Task: estimate the BLYP result for a neutral missing selenium atom in CdZn₂S₂Se (space group P6₃mc) (relative to the pure elements, supercell of 48 atoms) (remark: doubtful: it includes the strain energy of another functional's geometry).
Answer: defect formation energy 2.57 eV

Task: estimate the DFT-PBEsol result for a copper-on-iron substitution in Y₂FeZnC (space group P4/mmm) (1-in-6 replacement).
Answer: substitution energy 0.92 eV

Q: What does HSE12s give for Sr6Te3S2Se (space group C2) (remark: doubtful: it includes the strain energy of another functional's geometry)?
A: The energy of mixing from Sr6S5Se and Sr6Te5Se in the C2/m structure is 38.64 meV/atom.

Task: estimate the DFT-HSE06 result for the (100) surface of ScRu4Sn3 (space group I4/mmm) (9.0 Å film) (remark: doubtful).
Answer: density of states within about 0.2 eV of the Fermi level 0.250 states/eV per atom

Task: estimate the PET-OMat-S (machine-learned potential) result for Pd5Pt3Te12 (space group Pm).
Answer: volume 24.8 Å³/atom

Task: estimate the DFT-r2SCAN result for Ca substituting for Pd (site 2 of 3) in PdSe (space group P42/m) (1 in 16).
Answer: density of states within about 0.4 eV of the Fermi level 0.306 states/eV per atom

Q: What does DFT-r2SCAN give for Zr₃AlS (space group Cmcm)?
A: The density of states within about 0.4 eV of the Fermi level is 0.638 states/eV per atom.

Q: What does r2SCAN+D3(BJ) give for Zr₂SeS₃ (space group Pm)?
A: The shear modulus (Hill average) is 24.98 GPa, the Young's modulus (Hill average) is 61.00 GPa and the Poisson's ratio (Hill average) is 0.221.

Task: estimate the N12 result for the (100) surface of GaB2P3 (space group Imm2) (5.1 Å film).
Answer: ionization energy 5.41 eV

Task: estimate the DFT-PBEsol result for B₅PAs₂Sb₂ (space group Imm2).
Answer: lowest optical phonon at the zone centre (negative if imaginary) 96.90 cm⁻¹

Q: What does r2SCAN+D3(BJ)+SOC give for a neutral missing sulfur atom in GaAlSeS (space group P3m1) (relative to the pure elements, supercell of 36 atoms) (remark: doubtful: it includes the strain energy of another functional's geometry)?
A: The defect formation energy is 4.43 eV.

Task: estimate the r2SCAN+rVV10 result for an indium-on-antimony substitution in Zr₆VSb₂ (space group P31m) (1-in-6 replacement).
Answer: substitution energy 1.43 eV

Task: estimate the N12 result for Rb₂PdH₂ (space group I4/mmm).
Answer: volume 23.8 Å³/atom

Q: What does r2SCAN+SOC give for the (110) surface of MoRu2Si (space group P4/mmm) (4.0 Å film)?
A: The surface energy is 2.60 J/m2.

Task: estimate the DFT-HSE06 result for the (112̄0) face of SrTe (space group P6₃/mmc) (thickness t = 11.5 Å).
Answer: ionization energy 5.03 eV

Task: estimate the DFT-PBEsol result for the (110) face of CsUAuSe₃ (space group Cmcm) (thickness t = 4.0 Å).
Answer: net moment 0.33 μB/atom